Computed values

Ti2Pt2GeSi (space group R3m)
functional: r2SCAN
a: 4.176 Å
unit-cell edge length c: 40.95 Å